{"compound": "CsCl-type TmAu", "space_group": "Pm-3m, #221", "system": "(110) facet, 7.5 Å thick film", "method": "GGA-PBEsol", "surface energy [J/m2]": 0.95}
{"compound": "KNaZnO2", "space_group": "C2/c, #15", "system": "(010) facet, 9.6 Å thick film", "method": "HSE", "surface energy [J/m2]": 0.68}
{"compound": "In3GaAl2N6", "space_group": "C2, #5", "system": "(100) facet, 9.9 Å thick film", "method": "MS0", "remark": "doubtful: it includes the strain energy of another functional's geometry", "surface energy [J/m2]": 1.81}
{"compound": "Sr2CrN3", "space_group": "P-1, #2", "system": "(001) facet, 12.1 Å thick film", "method": "r²SCAN", "surface energy [J/m2]": 0.96}
{"compound": "BaTa2O6", "space_group": "P-31m, #162", "system": "(11-20) facet, 8.0 Å thick film", "method": "r²SCAN", "surface energy [J/m2]": 0.94}
{"compound": "Na2TlPO4", "space_group": "I-42m, #121", "system": "(100) facet, 11.2 Å thick film", "method": "r²SCAN", "surface energy [J/m2]": 0.55}
{"compound": "MgCd4O5", "space_group": "I4/m", "system": "(001) surface, 4.6 Å film", "method": "GGA-PBEsol", "surface energy [J/m2]": 0.71}
{"compound": "ZrAuGa", "space_group": "F-43m", "system": "(110) surface, 17.6 Å film", "method": "MS0", "remark": "doubtful: it includes the strain energy of another functional's geometry", "surface energy [J/m2]": 1.93}
{"compound": "CaYPt2", "space_group": "Fm-3m, #225", "system": "(110) facet, 4.9 Å thick film", "method": "r2SCAN+SOC", "remark": "doubtful: it includes the strain energy of another functional's geometry", "surface energy [J/m2]": 0.93}
{"compound": "ZrAg4", "space_group": "Immm, #71", "system": "(001) facet, 7.3 Å thick film", "method": "SCAN+rVV10", "remark": "doubtful: it includes the strain energy of another functional's geometry", "surface energy [J/m2]": 1.17}
{"compound": "FeCo3Pd3", "space_group": "Imm2", "system": "(010) surface, 5.3 Å film", "method": "EAM (force field)", "surface energy [J/m2]": 1.81}
{"compound": "TiWNi2Si2", "space_group": "P21/m", "system": "(010) surface, 3.6 Å film", "method": "HISS", "remark": "doubtful: it includes the strain energy of another functional's geometry", "surface energy [J/m2]": 2.60}
{"compound": "MoCo5Pt6", "space_group": "Immm, #71", "system": "(001) facet, 17.0 Å thick film", "method": "PET-OMat-S (machine-learned potential)", "surface energy [J/m2]": 2.13}
{"compound": "Ca3Ni2Ga3", "space_group": "C2/m, #12", "system": "(010) facet, 10.2 Å thick film", "method": "HSEsol", "remark": "doubtful: it includes the strain energy of another functional's geometry", "surface energy [J/m2]": 1.27}
{"compound": "Ta5Mn4Fe", "space_group": "P4/mmm, #123", "system": "(101) facet, 8.9 Å thick film", "method": "r²SCAN", "surface energy [J/m2]": 2.85}
{"compound": "Zr2B", "space_group": "R3m, #160", "system": "(11-20) facet, 9.5 Å thick film", "method": "HSE", "remark": "doubtful: it includes the strain energy of another functional's geometry", "surface energy [J/m2]": 2.21}